Calculated properties

trigonal YSc2Ga3N6 in P3m1
functional: PBEsol
electron effective mass: 0.39 electron masses

2H-SiC in P63mc, uniaxially strained by -0.75% along [11-20]
functional: GLLB-SC
electron effective mass: 0.37 electron masses
observed: unstrained SiC (alpha, wurtzite, P63mc): electron mass = 0.6 m_e (300 K)

LaLuO3 in Pnma, on the lattice of LaInO3
functional: PBE
electron effective mass: 2.18 electron masses

orthorhombic MgZnSi2O6 in Pmc21, constrained to the MgZnGe2O6 lattice
functional: PBE
electron effective mass: 0.28 electron masses

trigonal ordered Ga0.5Al0.5N in P3m1, biaxially strained by +0.75% in the (11-20) plane
functional: PBE
electron effective mass: 0.22 electron masses

tetragonal ordered W0.75Mo0.25O3 in I4mm, at 6 GPa
functional: RPBE
remark: doubtful: the gap is so narrow that the bands may be inverted
electron effective mass: 0.23 electron masses

monoclinic ordered CuCl0.25I0.75 in Cm, [001], [010] shear strain component = +1.8%
functional: PBEsol
electron effective mass: 0.17 electron masses

K2TaVO6 in Fm-3m
functional: PBEsol
remark: doubtful
electron effective mass: 0.40 electron masses